Q: What does r2SCAN give for AgTi3Se6 (R-3)?
A: The avg. Im ε_inter for λ from 800 to 2500 nm is 12.